breaking of the Si-O bond in a cluster model of SiO$_2$, Si(OSiH$_3$)(OH)$_2$-OSiH$_3$, on reaction with NH$_2$O⁻ in the aqueous phase, explicit solvation by 3 further H2O, 1 mol dm⁻³ etchant, by an associative mechanism by r2SCAN-D4/SMD//B3LYP-D4 (remark: this method missed its lab check) => Gibbs energy change ΔG for forming the prereaction complex from the separated reactants at 25 °C -31.9 kJ/mol, G$_{rel}$ of the 1st TS (forming Si–O bond, 25 °C, zero at separated reactants) 16.9 kJ/mol, relative Gibbs energy of the intermediate adduct (25 °C, separated reactants taken as zero) -4.3 kJ/mol, Gibbs energy at 25 °C of the second transition state, where the silicon–oxygen bond breaks, referenced to infinitely separated reactants 30.2 kJ/mol, ΔG(separated reactants → product complex) at 25 °C -20.4 kJ/mol
β-Si$_3$N$_4$, point defect O$_{\mathrm{N}}$, charge -2, spin 1/2, on the N site with 3 Si at a mean 1.74 Å, about C1 symmetry, nucleus: N with 3 Si at 1.71 to 1.82 Å, 4.45 Å from the atom with the most spin by DD-PBE0 on HSE06 geometries (remark: this charge is never the stable one) => isotropic ¹⁴N hfcc 25.4 MHz, ¹⁴N anisotropic hyperfine constant b (A∥ = a + 2b) 2.11 MHz, e²Qq/h (¹⁴N) -2.08 MHz, net unpaired spin inside the atomic Voronoi polyhedron 0.048 electrons
α-quartz SiO$_2$, (Mg$_{\mathrm{Si}}$ + C$_{\mathrm{O}}$) complex, charge 0, spin 1, about C1 symmetry, nucleus: Si with 3 O at 1.62 Å and 1 C at 1.84 Å, 1.84 Å from the atom with the most spin by hybrid DFT (HSE06) (remark: the ground state is unsure; the isotropic part lacks core polarization) => weakest principal silicon-29 hyperfine coupling -12.0 MHz, ²⁹Si principal hyperfine coupling constant (intermediate in magnitude) -18.9 MHz, silicon-29 hyperfine interaction along the principal axis of strongest coupling -25.9 MHz
InP, point defect Si$_{\mathrm{P}}$, charge state -1 by DFT (r2SCAN) => Si self-force constant (same in all directions) 11.6 eV/Å²
gaseous CrO2(OH)2, name: dihydroxodioxochromium by ωB97M-V without VV10//ωB97X-D3(BJ) (remark: not checked against measurements) => rotationally averaged electronic polarisability in the static limit 7.25 Å^3
Ga dangling bond with two As and one O back-bond near the Al$_2$O$_3$/Ga-terminated GaAs(001) interface, 0.5 Å into the GaAs from interface 2, the lower cation-terminated (001) face of GaAs against Al2O3, total charge +1, reaction: Ga-H + H in a bond of the channel → bare Ga + H2 by hybrid DFT (HSE06) (remark: one path at one site in one model; the bonds that change differ from those named; not checked against measurements) => backward barrier 1.15 eV
trivalent silicon defect bonded to three Si atoms near the interface of HfO$_2$/SiO$_2$ on Si(001), 0.4 Å into the Si from interface 1, the upper (001) face of Si against SiO2, total charge 0, reaction: Si-H → bare Si + H in a nearby bond by HISS + transition-state theory with a kT/h prefactor (remark: one path at one site in one model; the same calculation in HSE06 missed its lab check) => log₁₀ of the forward reaction rate (s⁻¹) including zero-point energy at 125 °C -21.8, log₁₀ of the forward reaction rate (s⁻¹) including zero-point energy at 400 °C -7.4
β-Ga2O3 [C2/m], Si on Ga's site next to a vacancy of Ga, charge -1, spin 1/2, on the Ga site with 4 O at a mean 1.84 Å and the Ga site with 4 O at a mean 1.84 Å, about Cs symmetry, nucleus: O with 3 Ga at 1.84 to 1.95 Å, 2.47 Å from the atom with the most spin by hybrid DFT (HSE06) (remark: this charge is never the stable one) => smallest-magnitude principal value of the ¹⁷O hyperfine tensor -1.96 MHz, intermediate-magnitude principal value of the ¹⁷O hyperfine tensor -2.04 MHz, oxygen-17 hyperfine interaction tensor eigenvalue farthest from zero -26.9 MHz, core-polarization contribution to the ¹⁷O isotropic hyperfine coupling constant 6.44 MHz
interstitial S inside the layer in free-standing monolayer WS2 (2H) under 2% biaxial tension by hybrid DFT (HSE06) (remark: the carrier is lower when delocalised; the same atoms are lower as another defect; one charge is never the lowest in HSE06 (negative U); an unsure charge correction; such values missed their lab check) => (-/2-) defect level above the top of the valence band 2.19 eV, (-/2-) defect level below the bottom of the conduction band -0.32 eV, ε(-1/-2) − E$_{vac}$ -3.83 eV
polar orthorhombic HfO$_2$ [Pca2$_1$, orthorhombic], (Vac$_{\mathrm{O}}$ + Vac$_{\mathrm{O}}$) complex, charge +1, spin 1/2, on the O site with 3 Hf at a mean 2.10 Å and the O site with 4 Hf at a mean 2.18 Å, about C1 symmetry, nucleus: Hf with 6 O at 2.10 to 2.21 Å, with the most spin by DD-PBE0 on HSE06 geometries (remark: the electron may be partly the host's own) => net unpaired spin inside the atomic Voronoi polyhedron 0.211 electrons
interstitial H in amorphous In-Ga-Zn oxide (In:Ga:Zn = 1:4:1), 174-atom sample no. 1 by r2SCAN + transition-state theory (remark: a learned potential made the glass; the activation energy is too high, to judge by measurements) => E$_a$(D) of the defect (q = +1, 100–400 °C) 1.19 eV, log10 of the frequency factor D$_0$ for diffusion in cm²/s, charge +1, 100–400 °C -2.1
solid Al2(dmae)2Cl4, molecular crystal, space group P21/c, Z = 2 in the primitive cell, hypothetical structure based on the Ga analogue by rev-vdW-DF2 => D$_{calc}$ 1.501 g cm⁻³, unique-axis lattice constant 10.190 Å, lowest zone-center optical phonon frequency 22 cm⁻¹
SiH2CH3 adsorbed on Cu(111) by rev-vdW-DF2 (remark: this method missed its lab check) => formation energy E$_f$ with respect to gaseous CH$_4$, SiH$_4$ and H$_2$ -0.35 eV
gas-phase ion-pair formation e⁻ + MoO(OEt) → Mo(OEt)⁺ + O⁻ + e⁻ by B2GP-PLYP-D3(BJ)//ωB97X-D3(BJ) (remark: not checked against measurements) => 0 K thermochemical threshold energy 12.51 eV
gas-phase dissociative ionization e⁻ + c-C4H2F6 → C4HF6⁺ (SMILES FC1(F)[CH]C(F)(F)C1(F)F) (rearranged) + H + 2 e⁻, parent molecule: 1,1,2,2,3,3-hexafluorocyclobutane by B2GP-PLYP-D3(BJ)//ωB97X-D3(BJ) (remark: this method's mean absolute error is over its lab check's limit) => 0 K thermochemical threshold energy 12.74 eV
amorphous In-Ga-Zn oxide (In:Ga:Zn = 1:1:2), Zn atom (bonded to 4 O; 3.59 Å from the defect) at an O vacancy holding one H (charge +1; as H on metal; the missing O was bonded to 1 In and 3 Zn; nearest metals Zn at 1.8 Å, In at 2.1 Å, Zn at 2.3 Å, Zn at 2.5 Å and Zn at 3.6 Å) by DFT (r2SCAN) (remark: such values missed their lab check; a learned potential made the glass) => nuclear quadrupole coupling constant C_Q of ⁶⁷Zn -16.2 MHz, η$_Q$ 0.20
amorphous La$_2$O$_3$ with one added Cu atom, charge state +1, E$_F$ at midgap, averaged over the lowest-energy site of each cell by PBEsol on r2SCAN geometries (remark: not checked against measurements; a learned potential made the glass; the glass settled further in some cells) => solution energy referenced to bulk Cu 0.22 eV, E$_{sol}$ vs. isolated Cu atom -3.85 eV
SnO2 (P42/mnm) with Ti on 4.17% of the Sn sites (1.1×10²¹ cm⁻³), periodic array of neutral dopants, at the undoped r2SCAN lattice, site symmetry mmm by DFT (r2SCAN) (remark: not checked against measurements) => average distance from Ti to its nearest neighbors 1.990 Å, shortest nearest-neighbour bond length at the titanium atom 1.985 Å, maximum nearest-neighbour distance of Ti 2.001 Å, distance of Ti from the ideal lattice position 0.00 Å, average nearest-neighbor distance of the replaced atom in the undoped crystal 2.064 Å
AlN, point defect H$_{\mathrm{i}}$, BTE-RTA, T = 300 K, q = +1, n$_{def}$ = 1e20 cm⁻³, carrier-phonon scattering not included by PBEsol (partly with r2SCAN force constants) + T-matrix and Boltzmann transport (remark: the same calculation in r2SCAN missed its lab check on dopants that give free carriers; the defect's scattering is probably a little low; rough, as an atom is too loosely held to be harmonic) => phonon frequency f_50 at 50% of the accumulated κ$_{ph}$ 6.2 THz, mean free path below which phonons carry 50% of the heat 70 nm
Ti(CH$_3$C(CH$_2$)CH$_3$)F$_3$* → TiF$_3$* + CH$_3$C(CH$_2$)CH$_3$* on the Al-terminated Al$_3$Ti(110) surface by r2SCAN+rVV10//rev-vdW-DF2 (remark: the same calculation in rev-vdW-DF2 missed its lab check; may include the slab's own magnetism; no saddle was found on the path) => maximum energy along the proposed reaction path, relative to the adsorbed reactant 0.62 eV
isolated neutral He–Bi atom pair, lowest-energy electronic solution found by scalar-relativistic r2SCAN => HOMO level at 0.1 Å separation -6.38 eV, HOMO level at 0.125 Å separation -6.31 eV, HOMO level at 0.15 Å separation -6.26 eV, HOMO level at 0.2 Å separation -6.23 eV, HOMO level at 0.25 Å separation -6.17 eV, HOMO level at 0.3 Å separation -6.05 eV
isolated neutral Cr–Te atom pair, lowest electronic state found, relative to the separated-atom limit by scalar-relativistic CCSD(T) (remark: not checked against measurements) => interaction energy ΔE$_{int}$ at 1 Å 172.1 eV, interaction energy ΔE$_{int}$ at 1.1 Å 113.0 eV, interaction energy ΔE$_{int}$ at 1.2 Å 73.96 eV, interaction energy ΔE$_{int}$ at 1.3 Å 48.16 eV, interaction energy ΔE$_{int}$ at 1.4 Å 31.48 eV, interaction energy ΔE$_{int}$ at 1.5 Å 20.56 eV
melt-quenched amorphous InGaZnO$_4$ (quench rate 3 K/ps), O atom (bonded to 3 In and 1 Zn at 1.91 to 2.23 Å), pristine, quenched model 8 by LAK on r2SCAN geometries (remark: such values missed their lab check; a learned potential made the glass) => NQCC C_Q for ¹⁷O 1.22 MHz
ZrRhGa [P$\bar{6}$2m, hexagonal], crystal structure from r2SCAN by LAK => Sharvin conductance per unit area through the (0001) plane 0.560 ×10¹⁵ S/m², Sharvin conductance per unit area through the (10$\bar{1}$0) plane 0.305 ×10¹⁵ S/m², Sharvin conductance per unit area through the (11$\bar{2}$0) plane 0.307 ×10¹⁵ S/m², Sharvin conductance per unit area through the (10$\bar{1}$1) plane 0.525 ×10¹⁵ S/m²
gas-phase ion-pair dissociation e⁻ + RuBr$_2$(CO)$_3$ → RuBr(CO)$_3$⁺ + Br⁻ + e⁻ by B2GP-PLYP-D3(BJ)//ωB97X-D3(BJ) (remark: not checked against measurements) => 0 K thermochemical threshold energy 7.33 eV
gas-phase reaction SbI2 → SbI + I by a collision-limit estimate on ωB97M-V//PBE0-D3(BJ) (remark: not checked against measurements) => log₁₀ of the upper-bound high-pressure-limit rate coefficient in s⁻¹ at 200 °C -5.4, log₁₀ of the upper-bound high-pressure-limit rate coefficient in s⁻¹ at 300 °C -1.8, log₁₀ of the upper-bound high-pressure-limit rate coefficient in s⁻¹ at 400 °C 0.8
Pt$_2$Si [I4/mmm, tetragonal], point defect Pt$_{\mathrm{Si}}$ by RPBE + dilute-defect thermodynamics (remark: not checked against measurements) => E$_f$^eff (300 °C, stoichiometric) 2.59 eV, Arrhenius formation energy at 300 °C in Pt-rich material (0.2 at.% excess Pt) 1.03 eV, Arrhenius formation energy at 300 °C in Si-rich material (0.2 at.% excess Si) 5.25 eV
reactant complex (RC) of the protolysis Ga(C$_2$H$_5$)$_3$(g) + N$_2$H$_4$(g) → Ga(NH$_2$NH)(C$_2$H$_5$)$_2$(g) + C$_2$H$_6$(g), multiplicity = 1 by ωB97M-V//ωB97X-D3(BJ) (remark: not checked against measurements) => ΔH(298 K) relative to separated reactants -78.9 kJ/mol
amorphous In-Zn oxide (In:Zn = 1:5), Zn atom (neighbours O at 1.90, 1.95 and 2.09 Å; nearest metal Zn at 2.66 Å; 1.29 Å from the defect) with the most spin in its sphere at an O vacancy (charge +1; the missing O was bonded to 1 In and 3 Zn; nearest metals Zn at 1.3 Å, Zn at 1.7 Å, Zn at 2.3 Å, In at 2.6 Å and Zn at 3.3 Å) by DFT (r2SCAN) (remark: a learned potential made the glass; it may ionize in a larger cell; this form is never the stable one in HSE06) => l = 0 component of the spin population in the atom's PAW augmentation sphere 0.056 electrons, p spin population ρ$_p$ inside the atom's PAW sphere 0.050 electrons, d-orbital spin population in the atom's PAW sphere 0.006 electrons
bare Mo(110), surface Mo atom (bonded to 10 Mo, and to C of the adsorbate; level with the adsorbate-free surface's top heavy atom; one of 2 alike) beside intact adsorbed aniline, coverage 0.89 per nm² by r2SCAN+rVV10 => min. Mo-Mo bond distance 2.65 Å, upper end of the Mo–Mo bond-length range 3.16 Å, interatomic distance of the Mo-C bond (substrate to adsorbate) 2.48 Å
amorphous 2:1:1 indium-gallium-zinc oxide, O atom (bonded to 4 In; 2.70 Å from the defect) at an O vacancy (charge +2; the missing O was bonded to 3 In and 1 Zn; nearest metals Zn at 2.1 Å, In at 2.2 Å, In at 2.8 Å, In at 2.9 Å and Ga at 3.1 Å) by LAK on r2SCAN geometries (remark: such values missed their lab check; a learned potential made the glass; includes a lasting rearrangement of the glass) => NQCC C_Q for ¹⁷O 3.14 MHz
ZnO, point defect Rh$_{\mathrm{Zn}}$ by DFT (r2SCAN) (remark: this charge state isn't settled) => d$_{NN}$(Rh–O) at q = +1 1.98 Å, distance of the Rh atom from the lattice site, charge +1 0.28 Å